{"compound": "Cu3Au-type Pt₃Pb", "method": "GGA-PBE", "E_f [eV per atom]": -0.07}
{"compound": "tetragonal GdBi₂O₄F", "space_group": "I4̄m2, #119", "method": "r²SCAN", "maximum local magnetic moment [μB]": 6.88, "saturation magnetization [T]": 0.00, "ferromagnetic stabilization energy relative to the lowest competing magnetic order [meV per magnetic atom]": -1}
{"compound": "hexagonal Ac₃HfAs₅", "space_group": "P6₃/mcm, #193", "method": "GGA-PBEsol", "E_f [eV per atom]": -1.25}
{"compound": "cubic Y₃ScH₄", "space_group": "P4̄3m, #215", "method": "r²SCAN", "atomic volume [Å³ per atom]": 16.6}
{"compound": "cubic Y₃UOs₄", "space_group": "Im3̄m, #229", "method": "r²SCAN", "density [g/cm³]": 13.44, "signed distance to the hull of all other phases (positive above) [meV per atom]": 237, "atomisation energy per atom [eV per atom]": 6.41, "total DOS at the Fermi energy [per eV per atom]": 0.62}
{"compound": "cubic rubidium niobate", "method": "r²SCAN", "E_f [eV per atom]": -2.68}
{"compound": "RbK2HgF5", "space_group": "C2/c", "method": "r²SCAN+rVV10", "atomic volume [Å³ per atom]": 17.6}
{"compound": "ZnNi2(BO3)2", "space_group": "Pnnm", "method": "r²SCAN+U", "maximum local magnetic moment [μB]": 1.72, "saturation magnetization [T]": 0.00, "ferromagnetic stabilization energy relative to the lowest competing magnetic order [meV per magnetic atom]": -7}
{"compound": "cubic CsTlSnBr₆", "space_group": "F4̄3m, #216", "method": "HSEsol", "theoretical smallest direct band-gap energy E_g,dir [eV]": 2.33, "theoretical SOC-corrected band gap [eV]": 2.22, "density [g/cm³]": 5.21, "signed distance to the hull of all other phases (positive above) [meV per atom]": 10}
{"compound": "trigonal CoCrO₄H₂", "space_group": "P3̄m1, #164", "method": "r²SCAN+rVV10", "density [g/cm³]": 4.64, "signed distance to the hull of all other phases (positive above) [meV per atom]": 21, "atomisation energy per atom [eV per atom]": 4.71}
{"compound": "orthorhombic sodium ozonide", "space_group": "Imm2, #44", "method": "r²SCAN+rVV10", "E_f [eV per atom]": -0.66}
{"compound": "orthorhombic antiperovskite Ca₃PN", "method": "GGA-PBE", "density [g/cm³]": 2.60, "signed distance to the hull of all other phases (positive above) [meV per atom]": -94, "atomisation energy per atom [eV per atom]": 3.96}